DFT-PBEsol predicts that ZrTiN$_2$ (P4/mmm) has a bulk modulus of 277 GPa.

SevenNet-l3i5 (machine-learned potential) predicts that ScAlN$_2$ (P3m1) (+2.4% biaxial strain in the (0001) plane) has a softest optical mode frequency at q = 0 (negative if unstable) of 211.0 cm-1.